DFT results

Formula, Space group, Method, Remark, Energy of mixing from HgI2Cl and HgI2Br in the P1 structure [meV/atom]
Hg2I4BrCl, "P1, No. 1", HSEsol, doubtful: it includes the strain energy of another functional's geometry, 0.247